Simulation summary

| compound | symmetry | functional | remark | energy of mixing from Sr2TeH2 and Sr2SeH2 in the I4/mmm structure [meV/atom] |
|---|---|---|---|---|
| Sr4TeSeH4 | P2/m, #10 | DFT (LDA) | doubtful: it includes the strain energy of another functional's geometry | 7.433 |